[GW (G₀W₀@r2SCAN)] monoclinic SrIrO4 [C2/c]: calculated least direct gap = 1.52 eV, quasiparticle weight at valence top = 0.66, quasiparticle weight at conduction bottom = 0.67
[HSE06 hybrid DFT] orthorhombic LaCuO3 [Ama2]: calculated least direct gap = 2.67 eV, calculated band gap with spin-orbit coupling = 2.41 eV
[HSE06 hybrid DFT] rhombohedral ordered PbTe0.5S0.5 [R-3m]: calculated least direct gap = 0.99 eV, calculated band gap with spin-orbit coupling = 0.26 eV, calculated least direct gap with spin-orbit coupling = 0.28 eV
[HSE06 hybrid DFT] tetragonal BiCrSbO6 [P42nm]: calculated least direct gap = 0.96 eV, calculated band gap with spin-orbit coupling = 0.82 eV
[HSE06 hybrid DFT] orthorhombic La2ZnSnS5 [Cmc21]: calculated least direct gap = 1.37 eV, calculated band gap with spin-orbit coupling = 1.09 eV, calculated least direct gap with spin-orbit coupling = 1.37 eV
[HSE06 hybrid DFT] NiCr2O4 [I41/amd]: calculated least direct gap = 3.29 eV [expt.: NiCr2O4 (spinel, Fd-3m): optical gap = 1.8 eV (ceramic, 298 K, UV-Vis absorption)]
[HSE06 hybrid DFT] NaLa(NH2)4 [Cc]: calculated least direct gap = 4.18 eV, calculated band gap with spin-orbit coupling = 4.12 eV
[HSE06 hybrid DFT] rhombohedral EuMg(CO3)2 [R-3]: calculated least direct gap = 3.35 eV